r²SCAN+rVV10 run on Ga4As4H4IBr3 (Pm) finished: cell volume per atom = 23.0 Å³/atom
DFT (r2SCAN) run on CuLi₂Si₂ (I4₁/amd) finished: density ρ = 3.14 g/cm^3, energy relative to the most stable decomposition products = 255 meV atom⁻¹, cohesive energy (E_coh) = 3.25 eV/atom, N(EF) = 0.27 per eV per atom
DFT (r2SCAN) run on Ge₃K₃PbRb (P4̄3n) finished: cell volume per atom = 35.8 Å³/atom
DFT (r2SCAN) run on B₂Mo₄SiTc (I4/mcm) finished: magnetic moment = 0.00 μB per atom
DFT (r2SCAN) run on Bi₈Co₅CuIr₄Sn₂Zr₁₀ (P2) finished: calculated band gap Eg = 0.92 eV
DFT (PBEsol) run on Zr4MoTc7 (P-3m1) finished: density ρ = 9.44 g/cm^3, energy relative to the most stable decomposition products = 16 meV atom⁻¹, N(EF) = 1.08 per eV per atom
DFT (r2SCAN) run on wurtzite GaP, temperature: 300 finished: c-axis κ_lat at 300 K from first-principles Boltzmann transport (r²SCAN) = 103.73 W/(m K); vs experiment: GaP (F-43m): thermal conductivity = 75.2 W/(m K) (300 K)
Meep, on PBEsol with the gap of HSE06 run on GeRh₂TeZr₂ (P4̄m2), gap: HSE06, wavelength: 365, period: 100, width: 30, height: 150 finished: wire-grid polarizer extinction ratio at 365 nm = 47.7 dB, 365 nm transmittance as a wire-grid polarizer = 60 %
DFT (r2SCAN) run on Hf₂O₆Ti (Pbcn) finished: density ρ = 8.08 g/cm^3, energy relative to the most stable decomposition products = 22 meV atom⁻¹, cohesive energy (E_coh) = 7.45 eV/atom
DFT (r2SCAN) run on ordered Mg₀.₅Zn₀.₅S (P4̄m2) finished: formation energy from the elements = -1.30 eV/atom
hybrid DFT (HSE06) run on CdGeMgO₄ (Pnma) finished: magnetic moment = 0.00 μB per atom
DFT (r2SCAN) run on As₃CsSiZn₂ (P4₂/mmc) finished: formation energy from the elements = -0.36 eV/atom
hybrid DFT (HSE06) run on B-Nb2O5 (C2/c) finished: calculated smallest direct band-gap energy Eg,dir = 4.27 eV, calculated band gap including spin-orbit coupling = 4.11 eV, density ρ = 5.24 g/cm^3, energy relative to the most stable decomposition products = 20 meV atom⁻¹; vs experiment: density = 5.29 g/cm³ (B, X-ray); Nb2O5 (orthorhombic, Pbam): band gap = 3.5 eV; Nb2O5 (phase not stated): band gap = 3.4 eV (n-type)
Boltzmann equation in r²SCAN run on BeNd₂O₅Ra (I4/mcm), temperature: 300 finished: average κL at 300 K (BTE, r2SCAN) = 5.12 W/(m K), lowest directional κL at 300 K (r2SCAN) = 4.90 W/(m K), lattice thermal conductivity anisotropy ratio κ_max/κ_min at 300 K (BTE, r2SCAN) = 1.12, mean phonon Γ/ω at 300 K (r2SCAN BTE) = 2.28 %, fraction of the phonon thermal conductivity carried by interband tunneling at 300 K (r2SCAN BTE) = 8.19 %
DFT (r2SCAN) run on Ga₂Ge₆MnRu₄ (I4₁22) finished: density ρ = 8.82 g/cm^3, energy relative to the most stable decomposition products = 63 meV atom⁻¹, cohesive energy (E_coh) = 4.66 eV/atom, N(EF) = 0.17 per eV per atom
DFT (r2SCAN) run on Ag₃InZn₃ (I4mm) finished: cell volume per atom = 16.8 Å³/atom
DFT (r2SCAN) run on SrMg2TeO6 (C2/m) finished: shear modulus = 51 GPa, tensile modulus = 128 GPa
Boltzmann equation in r²SCAN+U, with O's mass set to 32 run on NiPdO2 (Pmmm), temperature: 300, mass of: O, mass: 32.0 finished: r2SCAN+U BTE mode-averaged phonon linewidth normalized by frequency at 300 K with mass substitution on one element = 0.41 %, relative coherence contribution to the lattice thermal conductivity at 300 K (BTE, r2SCAN+U, mass of one element modified) = 0.13 %, proportion of heat-carrying phonon scattering caused by 4-phonon interactions at 300 K (Peierls-Boltzmann equation, r2SCAN with a Hubbard U correction, one element assigned a different mass) = 4.5 %, mean free path above which phonons carry half of the heat at 300 K (Boltzmann transport equation, r²SCAN+U, altered mass for one element) = 97.3 nm
r²SCAN+rVV10 run on Ge₃Pt₄Sb₂Te₃ (P1̄) finished: compression modulus = 119 GPa
DFT (r2SCAN) run on Sc₂Se₃Y (P3̄m1) finished: logarithmic average phonon frequency ω_log in r2SCAN = 9.8 meV, clean-limit London penetration depth (r2SCAN) = 52 nm, coherence length ξ of the defect-free superconductor calculated with the r2SCAN functional = 43 nm, relative spread of the superconducting gap Δk across the Fermi surface in r2SCAN = 58 %, twice the first moment of the Eliashberg function α²F(ω) in r2SCAN = 185 meV²
hybrid DFT (HSE06) run on Ba3Al6Si2O16 (C2), temperature: 300 finished: highest principal lattice thermal conductivity at 300 K from the Peierls–Boltzmann equation with the HSE06 hybrid functional = 2.39 W/(m K), mean phonon thermal conductivity κph at 300 K for isotopically pure material (Boltzmann transport, HSE06) = 1.78 W/(m K), proportion of heat-carrying phonon scattering due to 4-phonon interactions at 300 K (Peierls-Boltzmann equation, HSE06 hybrid functional) = 16.5 %, phonon mean free path at 50% cumulative lattice thermal conductivity at 300 K (BTE, HSE06) = 1.9 nm, κL along a at 300 K (HSE06, BTE) = 2.30 W/(m K), b-axis lattice thermal conductivity at 300 K (HSE06, phonon BTE) = 1.50 W/(m K)
r²SCAN+rVV10 run on La₇Te₈ (P4₃32) finished: compression modulus = 51 GPa
hybrid DFT (HSE06) run on NNbO₃Si (Ima2) finished: calculated band gap Eg = 3.50 eV
DFT (r2SCAN) run on Ga₂O₇Sn₂ (I4/m) finished: magnetic moment = 0.00 μB per atom
r²SCAN+U run on CrIr₂O₆ (P4₂/mnm) finished: calculated band gap Eg = 0.00 eV
Boltzmann equation in the hybrid HSE06 run on AgNiCoO4 (P2/c) finished: HSE06 BTE fraction of phonon thermal conductivity arising from intermode tunneling at 300 K = 1.00 %, κL,max/κL,min (HSE06, 300 K) = 3.5, HSE06 lattice thermal conductivity along the least conductive direction at 300 K = 18.3 W/(m K), mean relative phonon linewidth at 300 K (HSE06) = 1.2 %, direction-averaged lattice thermal conductivity κ_lat at 300 K from the HSE06 phonon BTE = 45.74 W/(m K)
DFT (r2SCAN) run on GaNNb₂ (P6₃/mmc) finished: density ρ = 8.00 g/cm^3, cohesive energy (E_coh) = 5.81 eV/atom, N(EF) = 0.366 per eV per atom
r²SCAN+rVV10 run on CdTe2 (Pnnm) finished: magnetic moment = 0.00 μB per atom
r²SCAN+rVV10 run on CdCsRbSnTe₄ (Fdd2), (012) face finished: specific surface energy = 0.21 J/m^2
hybrid DFT (HSE06) run on BeO₈SiTa₂ (I4̄m2), temperature: 300 finished: phonon thermal conductivity along c at 300 K from Boltzmann transport calculations with the HSE06 hybrid functional = 13.68 W/(m K)
r²SCAN+U run on Al₆Ni₇O₁₈Sr (P1̄) finished: formation energy from the elements = -2.30 eV/atom
DFT (r2SCAN) run on GeK₃ (P1), wavelength: 555, thickness: 200 finished: polarization-dependent reflectance difference (555 nm) = 2 points